First-principles data

Crystal & Functional & Remark & Result \\
\hline
single W adatom on Ru(0001) with 0.25 ML Ga substituted into the top layer & transition-state theory on r2SCAN+rVV10 with PBEsol's prefactor & not checked against measurements; the slab's magnetism may be an artefact; the added element's arrangement is assumed & jump rate per path along the easiest diffusion direction at 25 °C 1.1e-11 s⁻¹; jump rate per path along the easiest diffusion direction at 100 °C 5.8e-07 s⁻¹; jump rate per path along the easiest diffusion direction at 250 °C 0.13 s⁻¹; jump rate per path along the easiest diffusion direction at 400 °C 120 s⁻¹ \\
single Mo adatom on Al(111) with 0.25 ML Pb substituted into the top layer & transition-state theory on PBEsol & not checked against measurements; the adatom is metastable, as it's lower once it enters or rearranges the surface; functionals disagree on its spin; the added element's arrangement is assumed; the prefactor is assumed, and may be tenfold off & jump rate per path along the easiest diffusion direction at 25 °C 1.6 s⁻¹; jump rate per path along the easiest diffusion direction at 100 °C 700 s⁻¹; jump rate per path along the easiest diffusion direction at 250 °C 740000 s⁻¹; jump rate per path along the easiest diffusion direction at 400 °C 3.8e+07 s⁻¹ \\
Ni adatom on Ni(111), 3% biaxial compression & transition-state theory on r2SCAN+rVV10 with RPBE's prefactor & not checked against measurements; only a scale, as the barrier is under 3 kT & jump rate per path along the easiest diffusion direction at 250 °C 2.6e+11 s⁻¹; jump rate per path along the easiest diffusion direction at 400 °C 4.2e+11 s⁻¹ \\
Hf adatom on Rh(100) & transition-state theory on r2SCAN+rVV10 & this method missed its lab check on barriers; the program warned about an electronic state & jump rate per path along the easiest diffusion direction at 25 °C 1.7e-05 s⁻¹; jump rate per path along the easiest diffusion direction at 100 °C 0.044 s⁻¹; jump rate per path along the easiest diffusion direction at 250 °C 350 s⁻¹; jump rate per path along the easiest diffusion direction at 400 °C 50000 s⁻¹ \\